First-principles data

We ran r²SCAN+U on Li4MnW3O12 (P1) and found that its formation enthalpy is -2.3 eV atom⁻¹.
When zinc indium selenide (I-4) is calculated with r²SCAN+rVV10, the formation enthalpy is -0.7 eV atom⁻¹.
When Ga15RuSi16O48 (Cm) is calculated with r2SCAN, the formation enthalpy is -2.4 eV atom⁻¹.
We ran r²SCANh on Ba15FeP48 (P1) and found that its formation enthalpy is -0.8 eV atom⁻¹.